DFT results

TaPt5Cu2 [No. 139]
functional: r2SCAN meta-GGA
mean net atomic charge of Ta from Bader analysis: 1.88 e
mean net atomic charge of Pt from Bader analysis: -0.51 e
mean net atomic charge of Cu from Bader analysis: 0.34 e

Sc6As3PS2 [No. 12]
functional: r2SCAN meta-GGA
mean net atomic charge of Sc from Bader analysis: 1.68 e
mean net atomic charge of As from Bader analysis: -1.73 e
mean net atomic charge of P from Bader analysis: -1.85 e
mean net atomic charge of S from Bader analysis: -1.51 e

SrLa8Ir4 [No. 12]
functional: r2SCAN meta-GGA
mean net atomic charge of Sr from Bader analysis: 0.42 e
mean net atomic charge of La from Bader analysis: 1.04 e
mean net atomic charge of Ir from Bader analysis: -2.18 e

YAg6Zn6 [No. 71]
functional: r2SCAN meta-GGA
mean net atomic charge of Y from Bader analysis: 1.74 e
mean net atomic charge of Ag from Bader analysis: -0.35 e
mean net atomic charge of Zn from Bader analysis: 0.06 e

BaMg5Cu2 [No. 71]
functional: r2SCAN meta-GGA
mean net atomic charge of Ba from Bader analysis: 1.13 e
mean net atomic charge of Mg from Bader analysis: 1.04 e
mean net atomic charge of Cu from Bader analysis: -3.15 e

Cs2Na(NH2)3 [No. 84]
functional: r2SCAN meta-GGA
mean net atomic charge of Cs from Bader analysis: 0.81 e
mean net atomic charge of Na from Bader analysis: 0.86 e
mean net atomic charge of N from Bader analysis: -1.35 e
mean net atomic charge of H from Bader analysis: 0.26 e

MnSbO [No. 129]
functional: r2SCAN+rVV10
mean net atomic charge of Mn from Bader analysis: 1.46 e
mean net atomic charge of Sb from Bader analysis: -0.14 e
mean net atomic charge of O from Bader analysis: -1.32 e

Tl2InCrBr6 [No. 14]
functional: r2SCAN+U+rVV10
mean net atomic charge of Tl from Bader analysis: 0.71 e
mean net atomic charge of In from Bader analysis: 0.83 e
mean net atomic charge of Cr from Bader analysis: 1.45 e
mean net atomic charge of Br from Bader analysis: -0.62 e

Fe3Sb(PO4)6 [No. 146]
functional: r2SCAN+U
mean net atomic charge of Fe from Bader analysis: 2.10 e
mean net atomic charge of Sb from Bader analysis: 3.32 e
mean net atomic charge of P from Bader analysis: 3.91 e
mean net atomic charge of O from Bader analysis: -1.38 e

Sc3RhIr2 [No. 164]
functional: r2SCAN meta-GGA
mean net atomic charge of Sc from Bader analysis: 1.62 e
mean net atomic charge of Rh from Bader analysis: -1.27 e
mean net atomic charge of Ir from Bader analysis: -1.79 e

NbVCo2Ge2 [Pm]
functional: r2SCAN meta-GGA
mean net atomic charge of Nb from Bader analysis: 1.28 e
mean net atomic charge of V from Bader analysis: 1.16 e
mean net atomic charge of Co from Bader analysis: -0.83 e
mean net atomic charge of Ge from Bader analysis: -0.39 e

CaSiTeO6 [No. 149]
functional: r2SCAN meta-GGA
mean net atomic charge of Ca from Bader analysis: 1.69 e
mean net atomic charge of Si from Bader analysis: 3.32 e
mean net atomic charge of Te from Bader analysis: 3.45 e
mean net atomic charge of O from Bader analysis: -1.41 e